- Si2GeSn (R3m): DFT-PBEsol unit cell dimension a 4.085 Å, c-axis lattice parameter 20.06 Å
- rucklidgeite (PbBi₂Te₄): rev-vdW-DF2 unit cell dimension a 4.471 Å, c-axis lattice parameter 42.07 Å, mass per unit volume 7.768 g/cm^3, nearest-neighbor distance averaged over all atoms 3.153 Å, average interlayer spacing 14.03 Å [expt.: a = 4.436 Å (trigonal), density 7.92 g/cm³ (trigonal)]
- BiSbSeTe₂ (P2/m): r2SCAN+D3(BJ) unit cell dimension a 7.371 Å, b-axis lattice constant 4.246 Å, c-axis lattice parameter 10.50 Å, mass per unit volume 6.917 g/cm^3, nearest-neighbor distance averaged over all atoms 3.001 Å, β (conventional cell) 103.7 deg
- NbWAl6 (P4/mmm): DFT-PBEsol unit cell dimension a 3.812 Å, c-axis lattice parameter 8.396 Å, mass per unit volume 5.969 g/cm^3, nearest-neighbor distance averaged over all atoms 2.696 Å, mean Nb–neighbor distance (12 nearest neighbors) 2.807 Å
- Zr₂SiGe (P2₁/m), Nb(Zr) (next to 3 Ge and 4 Si), dopant: Nb, 12.5%: DFT-PBE unit cell dimension a 5.332 Å, b-axis lattice constant 3.841 Å, c-axis lattice parameter 7.037 Å, mean distance between the dopant and its 7 nearest neighbours 2.792 Å, ΔV/V (per-atom volumes) -1.626 %
- Ru2FeSi (Fm-3m), Au substituting for Ru, 1 in 16: DFT-PBE unit cell dimension a 5.931 Å, mean distance between the dopant and its 8 nearest neighbours 2.650 Å, ΔV/V (per-atom volumes) 1.415 %
- SnGeTe₂ (Pm): DFT-PBEsol unit cell dimension a 4.326 Å, b-axis lattice constant 12.93 Å, c-axis lattice parameter 6.170 Å
- As2Te3 (C2/m), P substituting for Te (site 2 of 3), 1 in 18: PBE+D3(BJ) unit cell dimension a 14.26 Å, b-axis lattice constant 3.954 Å, c-axis lattice parameter 9.553 Å, mean distance between the dopant and its 5 nearest neighbours 2.765 Å, ΔV/V (per-atom volumes) -2.228 %
- Pt₄Se₇Te, P(Se) (site 4 of 7) in a sheet, 1 of 14 replaced: DFT-PBEsol unit cell dimension a 3.757 Å, b-axis lattice constant 6.511 Å, thickness between the outermost atoms 7.583 Å, mean distance between the dopant and its 3 nearest neighbours 2.394 Å, per-atom area change ΔA/A0 -0.335 %
- ZrTiC₂ (R3̄m): DFT-PBEsol unit cell dimension a 3.181 Å, c-axis lattice parameter 15.49 Å
- BaH₂GeO₄ (I4̄2d): DFT-r2SCAN unit cell dimension a 7.588 Å, c-axis lattice parameter 7.055 Å, mass per unit volume 4.513 g/cm^3, nearest-neighbor distance averaged over all atoms 1.473 Å, mean Ba–neighbor distance (8 nearest neighbors) 2.800 Å
- A15 trimolybdenum silicide (Pm3̄n), As(Si), 1 of 8 replaced: DFT-PBE unit cell dimension a 4.908 Å, mean distance between the dopant and its 12 nearest neighbours 2.764 Å, ΔV/V (per-atom volumes) 0.399 %